Formula	Symmetry	Method	E(VB) − E(VB−1) in the spin channel of the valence-band maximum [eV]
scheelite-type UGeO<sub>4</sub>	-	r2SCAN+U	0.03
La<sub>3</sub>FeGaS<sub>7</sub>	P6<sub>3</sub>, hexagonal	r2SCAN	0.84
K2EuBr4	Pbam	r2SCAN+rVV10	0.00
LiGdOS	P4/nmm, tetragonal	r2SCAN	0.00